Simulation summary

- bare (001) face of TiSi2 in the C54 structure (Strukturbericht notation), HfCl4 adsorbed on a full inhibitor layer of pyridine (bound by pyridine → C5H4N* + H*; 3.8 per nm²), surface cell area 1.57 nm²: transition-state theory on rev-vdW-DF2//r2SCAN+rVV10 (remark: not checked against measurements; the slab has a lower form; with estimated vibrations) log10 of the rate constant of molecular desorption in s⁻¹ (150 °C) 12.7
- amorphous In-Ga-Zn-O (In:Ga:Zn = 10:1:1), O atom (bonded to 3 In; 3.22 Å from the defect) at an O vacancy holding one H (charge +1; as H on metal; the missing O was bonded to 3 In and 1 Zn; nearest metals In at 2.1 Å, In at 2.2 Å, Zn at 2.4 Å, In at 2.8 Å and In at 3.4 Å): LAK on r2SCAN geometries (remark: such values missed their lab check; a learned potential made the glass) quadrupole coupling C_Q of ¹⁷O -3.08 MHz
- monoclinic P21/c Hf0.5Zr0.5O2 co-doped with Ba (6.25%) and Ta (12.5%) on the cation sublattice, fully relaxed Hf13Zr13Ta4Ba2O64 supercell, one special quasi-random structure: r2SCAN+rVV10 (remark: the monoclinic phase is strongly distorted) mean Bader charge of Ta 3.02 e, mean Bader charge of Hf 2.72 e, mean Bader charge of Zr 2.68 e, mean Bader charge of Ba 1.55 e, mean Bader charge of O -1.34 e
- amorphous indium-zinc oxide (1:3 In:Zn), Zn atom (neighbours O at 1.95, 2.00 and 2.05 Å; H at 1.69 Å; nearest metal Zn at 2.93 Å; 1.69 Å from the defect) at interstitial H (charge -1; as H on metal; nearest metals Zn at 1.7 Å, In at 1.9 Å, Zn at 2.6 Å, Zn at 2.8 Å and Zn at 3.2 Å): LAK ΔSCF on r2SCAN geometries (remark: not checked against measurements; a learned potential made the glass; usually not the lowest form at this charge; without the cell's charged background, about 0.2 eV higher per unit of positive charge) core-level Zn 2p binding-energy shift (relative to its element's mean in the defect-free film) -0.09 eV